First-principles data

trigonal MgCuAs [P3m1], (11-20) surface, slab thickness = 8.2 Å by HSE12s → theoretical band gap 0.5 eV
tetragonal AgIn₄ [I4/mmm], (110) surface, slab thickness = 7.0 Å by DFT-HSE06 → work function 4.1 eV
tetragonal RuPt₅ [P4/mmm], (110) surface, slab thickness = 3.9 Å by HSEsol (remark: doubtful) → density of states within about 0.2 eV of the Fermi level 0.689 states/eV per atom
monoclinic Ag₂In₂GeO₆ [C2/m], F substituting for O (F_{O}) (4-fold site), substitution level 1/18 by WC (remark: doubtful: it includes the strain energy of another functional's geometry) → substitution energy -0.7 eV